{"formula": "In-Ga-Zn oxide (amorphous, 2:1:2 metal atomic ratio)", "case": "interstitial H (charge -1; with two electrons trapped on metals)", "xc": "r2SCAN meta-GGA", "remark": "not checked against measurements; a learned potential made the glass; without the cell's charged background, about 0.2 eV higher per unit of positive charge; with the core hole its sign may differ; most sites may ionize in a larger cell; some sites aren't minima in HSE06; most sites include a lasting rearrangement of the glass; most sites are probably less stable than at charge +1", "initial-state O 1s binding-energy shift (averaged over the O other than a hydroxyl's within 4 Å of the defect, relative to the same atoms without it, mean over 16 sites) [eV]": -0.04, "initial-state O 1s binding-energy shift (averaged over the O other than a hydroxyl's within 4 Å of the defect, relative to the same atoms without it, lowest of 16 sites) [eV]": -0.17, "initial-state O 1s binding-energy shift (averaged over the O other than a hydroxyl's within 4 Å of the defect, relative to the same atoms without it, highest of 16 sites) [eV]": 0.24}